Q: What does SevenNet-l3i5 (machine-learned potential) give for neutral interstitial Li (Li<sub>i</sub>) in Na<sub>5</sub>LiF<sub>6</sub> (space group P-3m1) (36-atom simulation cell, with respect to the elemental phases)?
A: The defect formation energy is -0.41 eV.